First-principles data

gas-phase reaction Pt(mmp)2 → Pt(mmp) + mmp, mmp: 1-methoxy-2-methyl-2-propoxo by PBE0-D3(BJ) → r_min(Pt–O), leaving ligand, reactant 1.997 Å, d_max(Pt-O) to the leaving ligand in the reactant 2.017 Å, Σ(Wiberg-Mayer bond orders) to the leaving ligand 0.87, Bader fragment charge of the leaving ligand before dissociation -0.45 e, De to unrelaxed fragments 463 kJ mol⁻¹